| Compound | Space group | System | experimental value | Method | Remark | Result |
|---|---|---|---|---|---|---|
| SiMo4Ge7 | Pm | Al substituting for Ge (site 6 of 7), 14.3% Al | - | GGA-PBE | - | density of electronic states g(E) within roughly 0.4 eV on either side of the Fermi level 0.281 states/eV per atom |
| trigonal Ga3Ni2(0001) surface | P-3m1 | 14.8 Å thick | - | rSCAN | doubtful: it includes the strain energy of another functional's geometry | specific surface energy 1.62 J/m² |
| ScZnAlO4 | R3m | (11-20) surface, 6.4 Å film | - | GGA-PBE | - | electron affinity (EA) 2.63 eV |
| AlB2-type TiB2(11-20) surface | P6/mmm | 7.5 Å thick | - | DFT-LDA | - | density of electronic states g(E) within roughly 0.2 eV on either side of the Fermi level 0.452 states/eV per atom |
| cubic ZnS(110) surface | - | 9.5 Å thick | bulk ZnS (zincblende, F-43m): band gap 3.7 eV (300 K) | r2SCAN meta-GGA | - | calculated band gap 2.94 eV |
| Hf2ZrC3 | P-3m1 | (10-10) surface, 11.3 Å film | - | GGA-PBE | - | density of electronic states g(E) within roughly 0.2 eV on either side of the Fermi level 0.490 states/eV per atom |
| WMoO6 | Pm | sheet, 1 layer | - | rVV10 | doubtful | electron affinity (EA) 7.01 eV |
| orthorhombic Hf3CN2(001) surface | Immm | 14.5 Å thick | - | DFT-LDA | - | work function φ 2.74 eV |
| rhombohedral Al4CuRu | R-3m | - | - | PET-OMat-S (machine-learned potential) | - | softest optical mode frequency at q = 0 (negative if unstable) 88.19 cm^-1 |
| rhombohedral ordered Ge0.25Si0.75 | R-3m | gallium on the germanium site, 1-in-8 replacement | - | GGA-PBE | - | lattice parameter a 3.907 angstrom; c 38.43 angstrom; ⟨d⟩ from the doped site to its 4 NNs 2.406 angstrom; volume change per atom 0.099 % |
| HfSnGeSiO8 | C2 | - | - | GGA-PBE | - | harmonic average of the effective mass of holes over crystal directions 5.186 m_0 |
| orthorhombic Mo5Nb(010) surface | Cmmm | 6.7 Å thick | - | GGA-PBEsol | - | density of electronic states g(E) within roughly 0.2 eV on either side of the Fermi level 0.961 states/eV per atom |
| monoclinic ordered Ga1.5Al0.5O3 | Cm | neutral vacant gallium site (site 2 of 3), supercell size: 40 atoms, reference: pure elements | - | SevenNet-l3i5 (machine-learned potential) | - | formation energy E_f 8.96 eV |
| α-CrSr2O4(001) surface | I4/mmm | 12.5 Å thick | - | r2SCAN meta-GGA | - | net magnetization 0.29 μ_B/atom |
| orthorhombic PbCsBrCl2 | Pmn21 | - | - | PET-OMAD-S+D3(BJ) (machine-learned potential) | - | bulk modulus B0 20 GPa |
| GeSiO4 | Cmmm | (010) surface, 15.3 Å film | - | HSE03 | - | electron affinity (EA) 4.89 eV |